Zr8Bi [I4/mmm]; the RPA on a reaction (on r²SCAN's orbitals, with some energies from r²SCAN) (remark: with the correction of another form of a product); exothermicity of H2 uptake (RPA) 1.89 eV per molecule